Compound; System; Method; Remark; Result
Si dangling bond bonded to two C atoms and one N atom near the interface between nitrided SiO2 and 4H-SiC(11-20); 0.6 Å into the 4H-SiC from interface 2, total charge 0, reaction: Si• + H2 → Si-H + H; hybrid DFT (HSE06); "one path at one site in one model; a doubtful saddle; no saddle lies above both ends; this method missed its lab check"; transition-state energy relative to the isolated neutral dangling bond and gas-phase H2 0.93 eV
germanium dangling bond with three silicon neighbors near the interface between SiO2 and relaxed Si0.75Ge0.25(001); 0.5 Å into the Si0.75Ge0.25 from interface 2, total charge 0, reaction: Ge• + H2 → Ge-H + H; HISS; "one path at one site in one model; the released atom ends up bonded, not free; the same calculation in HSE06 missed its lab check"; "transition-state energy relative to the isolated neutral dangling bond and gas-phase H2 1.19 eV; EFS − E(DB⁰) − E(H2, gas) 0.04 eV; reaction energy at infinite separation of reactants and products 1.16 eV"
near-interface Si dangling bond with three O neighbours in SiO2/Si(001) (model 2); 2.6 Å into the amorphous SiO2 from interface 1, total charge 0, reaction: Si• + H2 → Si-H + H; r²SCAN+rVV10; "one path at one site in one model; the same calculation in HSE06 missed its lab check"; "transition-state energy relative to the isolated neutral dangling bond and gas-phase H2 0.57 eV; reaction energy at infinite separation of reactants and products 0.39 eV"
SiO2 layer on Si0.5Ge0.5(001) strained to match silicon in-plane; Si dangling bond (backed by two Si and one Ge, a centre of the Pb family) near the interface, 0.9 Å into the Si0.5Ge0.5 from interface 1, total charge 0, reaction: Si• + H2 → Si-H + H; LC-ωPBE; "one path at one site in one model; the released atom ends up bonded, not free; the same calculation in HSE06 missed its lab check"; "transition-state energy relative to the isolated neutral dangling bond and gas-phase H2 1.11 eV; reaction energy at infinite separation of reactants and products 0.95 eV"